DFT results

Q: What does optB88-vdW//r²SCAN+rVV10 give for the reaction [C2H3O2]* + RuCp2 → C5H5* + [C2H3O2]Ru(C5H5) (RuCp2 = bis(cyclopentadienyl)ruthenium) at a full inhibitor layer of acetic acid (bound by AcOH + NH2* → C2H3O2* + NH3; 4.3 per nm²) on a-Si₃N₄ with 4.3 NH₂/nm² and 4.3 NH/nm² (1.16 nm² surface unit cell) (remark: not checked against measurements; from a constrained structure, not a true saddle; its edge-sharing tetrahedra may be unusually reactive; one patch of a glass that a learned potential made; the slab has a lower form)?
A: The apparent activation energy relative to the separated reactants is 3.85 eV and the activation energy from the adsorbed state is 4.79 eV.

Task: estimate the PBEsol + Landauer transport result for the a fault with a vector of about [0.45 -0.41 0.5], which began as the Al-rich antiphase boundary on (2 1 0) with displacement vector 1/2[1 -1 1] in CsCl-type RuAl (remark: the same calculation in r2SCAN missed its lab check on pure metals' clean boundaries; it slid to another displacement vector as it relaxed).
Answer: area-normalized resistance 1.92 fΩ m², average reflection probability R 72.0 % and areal Landauer conductance 0.3745 ×10¹⁵ S/m²

Task: estimate the LAK on r²SCAN geometries result for an O atom (bonded to 2 In and 2 Zn; 3.20 Å from the defect) at an O vacancy holding one H (charge +1; as H on metal; the missing O was bonded to 2 In and 2 Zn; nearest metals Zn at 2.0 Å, In at 2.2 Å, In at 2.2 Å, Zn at 2.5 Å and Zn at 3.5 Å) in amorphous In-Ga-Zn oxide (In:Ga:Zn = 2:1:1) (remark: such values missed their lab check; a learned potential made the glass).
Answer: NQCC C_Q for ¹⁷O -3.71 MHz

Task: estimate the r²SCAN + Boltzmann transport with a constant relaxation time result for C15 LaPt2 (Fd-3m) (r2SCAN structure) (remark: this method missed its lab check on Hall coefficients for a constant mean free path).
Answer: weak-field ordinary Hall coefficient at 295 K 14.3 ×10⁻¹⁰ m³/C

Task: estimate the DFT-HSE06 result for an O atom occupying a N lattice site adjacent to an O atom occupying a N lattice site in w-AlN (lowest-energy configuration for each charge state) (remark: not checked against measurements).
Answer: minimum principal component of the elastic dipole tensor, charge state -2, Fermi level at the valence band maximum (positive for expansion) -1.3 eV, middle of the three eigenvalues of the elastic dipole P, charge state q = -2, Fermi level pinned at the VBM, P > 0 for expansion 21.6 eV and highest principal component of the elastic dipole tensor, P_max (charge state -2, Fermi level at the valence band maximum, positive for expansion of the host) 22.9 eV

Q: What does PBEsol on r²SCAN+rVV10 geometries give for a free-standing (100) film of 8 cation layers cut from tetragonal (P42/nmc) ZrO2 (indexed on a 3.6 × 3.6 × 5.2 Å cell, with 2 × (O replaced by 2 F) on each face per 37 Å² cell) (remark: not checked against measurements; rough, as the bare film leaves this phase)?
A: The reaction energy ΔE_r of the pristine film with HF, releasing H₂O, per O replaced by 2 F (negative if favourable) is -1.871 eV.

Task: estimate the HSE06 on r²SCAN geometries result for an In atom (neighbours O at 2.18, 2.18, 2.23, 2.25, 2.25 and 2.32 Å; nearest metal Ga at 3.05 Å; 2.59 Å from the defect) at interstitial H (charge +1; as a hydroxyl; nearest metals In at 2.6 Å, In at 2.6 Å, In at 2.7 Å, In at 3.1 Å and In at 3.3 Å) in amorphous oxide with a metal composition of In:Ga:Zn = 3:1:2 (remark: such values missed their lab check, which had only other elements; a learned potential made the glass).
Answer: quadrupole coupling constant C_Q of ¹¹⁵In 127 MHz and EFG asymmetry parameter η 0.62

Q: What does vdW-DF2 give for AlCl₃ adsorbed on the Pt(111)(2×2)-O surface with O in fcc hollows at 1/4 ML (undissociated, 0.94 molecules/nm²) (remark: not checked against measurements; counts from the monomer, though the vapour can be largely dimers)?
A: The E_slab+ads − E_slab − E_ads,free is -1.56 eV.

Q: What does LAK + defect scattering theory give for interstitial N in TiSi (Pnma) (remark: not checked against measurements; only the initial slope, as a whole at.% may add far less)?
A: The orientationally averaged specific residual resistivity (dilute limit) is 82.9 μΩ cm per at.%.

Q: What does TASK on r²SCAN geometries give for β-Ga2O3 (C2/m) with Hf on 4.17% of the Ga sites (1.6×10²¹ cm⁻³) (periodic array of neutral dopants, site beside 6 O, at the undoped r2SCAN lattice, site symmetry m, no spin-orbit coupling) (remark: the same calculation in HSE06 missed its lab check)?
A: The theoretical doped-minus-undoped band gap difference using the host-like band edges is 0.074 eV.

Task: estimate the r²SCAN+rVV10 result for antipolar ZrO₂ (orthorhombic, Pbca, No. 61) with site occupancies of 3.12% Ta (cation) and 1.56% N (anion) (0 GPa, Zr₃₁TaO₆₃N quasirandom supercell, single configuration).
Answer: effective coordination of Ta atoms 6.8, mean bond length at Ta sites 2.068 angstrom, effective coordination of Zr atoms 6.8, mean bond length at Zr sites 2.150 angstrom, effective coordination of N atoms 3.8 and mean bond length at N sites 2.114 angstrom

Q: What does DFT-r2SCAN give for wurtzite GaN containing 25 at.% scandium relative to total cations ((0001)-oriented film at -1% biaxial strain, single Ga₃₆Sc₁₂N₄₈ special quasirandom structure) (remark: not checked against measurements)?
A: The k_t² is 4.1 %.

Q: What does DFT-r2SCAN give for an extra F atom in amorphous W2N (in one cell, at the most stable site, with nearby atoms W 2.14, W 2.29, N 2.39, W 2.51, W 2.61, W 2.70 Å away) (remark: a most stable site has a host atom moved to another place, and a lower one may have been missed; a learned potential made the glass)?
A: The lowest of the three F vibrational frequencies with host atoms fixed is 175 cm-1, the second-highest of the three vibrational frequencies of F in the frozen host is 306 cm-1 and the fluorine vibrational wavenumber in the fixed host (highest of three modes) is 402 cm-1.

Q: What does r²SCAN+rVV10//rev-vdW-DF2 give for the reaction CH3OH* → CH3O* + H* on Ru(0001) precovered with 1.3 (EtCp) per nm² (1.59 nm² cell) (remark: not checked against measurements)?
A: The reaction energy with each species adsorbed separately is -0.74 eV.

Task: estimate the DD-r²SCAN result for interstitial N in c-Si (lowest-energy configuration for each charge state).
Answer: minimum principal component of the elastic dipole tensor, charge state -1, Fermi level at the valence band maximum (positive for expansion) 0.4 eV, middle of the three eigenvalues of the elastic dipole P, charge state q = -1, Fermi level pinned at the VBM, P > 0 for expansion 0.6 eV and highest principal component of the elastic dipole tensor, P_max (charge state -1, Fermi level at the valence band maximum, positive for expansion of the host) 18.3 eV

Q: What does HSE06 ΔSCF on r²SCAN+rVV10 geometries give for an F atom (in C4F6; bonded to C; F-C 1.31 Å; one of 3 alike) of reacted hexafluorobutadiene (turned into C5H3F6 (with CH3 from the slab, on Si)) on (101) surface of α-cristobalite SiO₂ with Si-CH₃ groups at a coverage of 4.9 nm⁻² (areal coverage of 0.61 per square nanometer) (remark: its lab check passed, but had no case like this; other products may be lower)?
A: The F 1s XPS peak position on a binding-energy scale zeroed at the adsorbate-free surface's vacuum level and calibrated with one measured line is 693.37 eV.

Task: estimate the transition-state theory on r²SCAN+rVV10 result for the reaction Si-H + H2S → Si-SH + H2 of one molecule with one Si-H bond in hydrogenated amorphous silicon carbonitride (a-SiCN:H, 39 at.% H, Si₃₆N₂₂C₂₈H₅₄ cell) (at one 1.5 Å bond picked for a low product, with the attacked Si bonded to 1 H, 1 N and 2 C, and the leaving H to 1 Si) (remark: not checked against measurements; the glass is a bond-switching model; no tunnelling or back reaction).
Answer: log10 of the frequency factor in s⁻¹ at 25 °C, zero-point term included 12.2, log10 of the rate constant in s⁻¹ from the pre-reaction complex at 400 °C -4.7, log10 of the reaction rate per bond in s⁻¹ at 400 °C, in equilibrium with the gas at 1 bar -7.3, log10 of the frequency factor in s⁻¹ at 400 °C, zero-point term included 11.5, log10 of the rate constant in s⁻¹ from the pre-reaction complex at 900 °C 2.0 and log10 of the reaction rate per bond in s⁻¹ at 900 °C, in equilibrium with the gas at 1 bar -1.6

Task: estimate the rev-vdW-DF2 result for HfCp(NMe2)3 adsorbed on bare Ta(110) (undissociated, 0.81 molecules/nm²).
Answer: minimum N-Ta distance between adsorbate N and surface Ta 2.25 angstrom

Q: What does PBE0-D3(BJ) give for the gas-phase reaction Bi(nPr)Cl2 → BiCl2 + nPr?
A: The Bi-C bond length to the leaving ligand in the reactant is 2.249 angstrom, the summed Wiberg-Mayer bond order to the departing ligand is 0.92, the relaxed stretching force constant of the bond being broken is 172 N/m, the net charge on the dissociating ligand in the undissociated reactant from Bader analysis is -0.22 e and the electronic dissociation energy with fragments kept at their geometries in the reactant is 246 kJ/mol.

Task: estimate the transition-state theory on optB88-vdW//r²SCAN+rVV10 result for the reaction O-H* + HfCp(OMe)3 → O-Hf(C5H5)(OMe)2* + MeOH (HfCp(OMe)3 = (cyclopentadienyl)trimethoxohafnium) on wurtzite-type CoO(0001) surface with a bridging OH coverage of 5.7 nm⁻² (model of the native oxide of Co) (lateral cell area 1.40 nm², under 10 Pa of gas) (remark: r2SCAN+rVV10 missed its lab check on sticking probabilities; this method nearly closes the oxide's gap).
Answer: log10 of the reverse rate constant in s⁻¹ at 250 °C 11.8 and lg of the reactive collision probability at the surface at 250 °C 0.0

Task: estimate the PBE0-D3(BJ)//ωB97X-D3(BJ) result for the gas-phase EI fragmentation RhH(PF₃) + e⁻ → [Rh(PF₃)]⁺ + H + 2e⁻ (remark: not checked against measurements).
Answer: thermochemical threshold E_th(0 K) 10.38 eV

Q: What does DFT-HSE06 give for a vanadium atom occupying a Zn lattice site in zincite (ZnO) (charge +2, spin 1/2, about Cs symmetry, nucleus: O with 1 V at 1.82 Å and 3 Zn at 2.10 Å, 1.82 Å from the atom with the most spin)?
A: The isotropic ¹⁷O hyperfine constant A_iso is 2.40 MHz, the anisotropic part b of the ¹⁷O hyperfine interaction (A∥ = a_iso + 2b) is -6.84 MHz, the nuclear quadrupole coupling constant of ¹⁷O is 1.40 MHz, the EFG asymmetry parameter η is 0.36, the spin-up minus spin-down electron count in the atom's Voronoi cell is 0.016 electrons and the p contribution to the site's PAW-sphere spin magnetisation is 0.003 electrons.

Q: What does r²SCAN+rVV10 give for coherently strained Ru on Ni(111) (2 atomic layers)?
A: The work function Φ is 5.29 eV, the nearest-neighbor distance from the first layer to substrate Ni is 2.58 angstrom, the Bader partial charge per atom in the first layer is 0.01 e, the surface-layer spin moment per atom, magnitude, from Hirshfeld analysis is 0.00 Bohr magnetons and the top-layer d-band center, ε_d − E_F is -2.06 eV.

Q: What does DFT-r2SCAN give for interstitial F in zinc-blende BP (F-43m) (charge state +1) (remark: its structure depends on the supercell's size)?
A: The d_NN(F–B) is 1.50 angstrom, the d_NN(F–P) is 1.65 angstrom, the 2nd shortest F-P interatomic distance around F is 2.39 angstrom, the 2nd shortest F-B interatomic distance around F is 2.46 angstrom and the separation between fluorine and its 3rd closest neighbouring boron atom is 2.61 angstrom.